Calculated properties

Zr4TiIn (space group P4/mmm)
functional: r2SCAN meta-GGA
formation energy from the elements: -0.1 eV/atom

GaMg₂NaO₄ (space group I4̄2m)
functional: DFT (PBEsol)
formation energy from the elements: -2.3 eV/atom